hexagonal Al3Ga2SnSr5 [P-6m2]
functional: TASK
D(E) averaged from about 0.4 eV below to about 0.4 eV above E_F: 0.261 states/eV per atom

trigonal Pb2Se5Sn4Te [P3m1], neutral Pb_{i} center, 36-atom simulation cell, with respect to the elemental phases
functional: AM05
remark: doubtful: it includes the strain energy of another functional's geometry
energy of formation: 1.38 eV

Ti4TaRu [C2/m], (010) surface, 8.9 Å film
functional: vdW-DF3-opt1
work function Φ: 4.57 eV

cubic AgF6Te [Fm-3m]
functional: PET-MAD-S 1.6 (machine-learned potential)
wavenumber of the lowest-lying optical phonon at the Brillouin zone centre (negative if imaginary): 35.92 1/cm

La2Rh2Pd [P4/mbm], (100) surface, 11.0 Å film
functional: r2SCAN
γ_surf: 1.07 J m-2

AuBaNiSn2, thin film exposing the (100) face, roughly 9 angstroms thick, using the ordered phase's crystallographic axes, outermost tin atoms replaced by germanium
functional: r2SCAN
work function Φ: 3.63 eV

orthorhombic RuTa11 [Immm]
functional: SevenNet-0 (machine-learned potential)
bulk elastic modulus: 206 GPa

triclinic Cr10ReW [P-1]
functional: rev-vdW-DF2
remark: doubtful: it includes the strain energy of another functional's geometry
formation energy per atom: 0.04 eV per atom

WMo3S7Te [Pm], neutral S vacancy (site 7 of 7), 24-atom cell, from the pure elements
functional: rVV10
energy of formation: 3.22 eV

monoclinic HfN4O6Ti5 [Cm], P_{N} center (site 1 of 4), 1/12 substitution
functional: r2SCAN
lattice parameter a: 10.01 Å
cell length b: 3.902 Å
lattice constant c: 9.973 Å
average distance from the dopant site to its 4 nearest neighbors: 2.390 Å
relative change in volume per atom: 2.592 %

F4MgPd, thin film exposing the (010) face, thickness ≈ 13 Å, indexed as {110} in the underlying tetragonal cell, Br substituted for the outermost F
functional: r2SCAN
D(E) averaged from about 0.2 eV below to about 0.2 eV above E_F: 0.779 states/eV per atom

tetragonal Au7GaSb2Sn2 [I4/mmm], neutral Ga_{Au} center (10-fold site), 24-site supercell
functional: r2SCAN+SOC
D(E) averaged from about 0.4 eV below to about 0.4 eV above E_F: 0.411 states/eV per atom

monoclinic S3SeTaW [Pm], neutral Vac_{S} center (site 2 of 6), 24-site supercell
functional: rVV10
D(E) averaged from about 0.4 eV below to about 0.4 eV above E_F: 0.399 states/eV per atom

hexagonal Au6Ba2Ge3 [P-62m], (10-10) surface plane, 6.8 Å thick film
functional: r2SCAN+SOC
remark: doubtful: it includes the strain energy of another functional's geometry
γ_surf: 0.72 J m-2

S4SnTe, Ta_{Sn} center in a sheet, 1/12 substitution
functional: rMS-RPBEl
computed largest energy gap near the Fermi level: 0.478 eV
computed highest occupied to lowest unoccupied eigenvalue gap: 0.293 eV

orthorhombic Bi4SbY5 [Immm], (100) surface plane, 8.8 Å thick film
functional: SevenNet-l3i5 (machine-learned potential)
γ_surf: 0.86 J m-2